First-principles data

With HSE, we obtain for Ag4O8SiSnZn2 [#1] ((100) biaxial strain, ε = -1.6%) a calculated smallest direct gap of 1.676 eV, an energy relative to the unstrained cell of 2.896 meV/atom and a mean in-plane stress, positive in tension of -1.883 GPa.
Calculations on 3R-S2Ta with MN15-L yield a density of states within about 0.2 eV of the Fermi level of 0.754 states/eV per atom and a mean Fermi velocity of 2.661 10⁵ m/s.
Calculations on HIMnO [#26] with r²SCAN yield a calculated band gap of 1.74 eV.
Calculations on N2Zn3 [#69] with PET-MAD-S 1.6 (machine-learned potential) yield a volume of 11.5 Å³/atom.